HISS predicts that Ag2Au2Al (C2/m, no. 12) (remark: doubtful: the cell and its end members may not have kept one structure) has a mixing enthalpy with respect to I4/m Au4Al and I4/m Ag4Al of -46.34 meV atom⁻¹.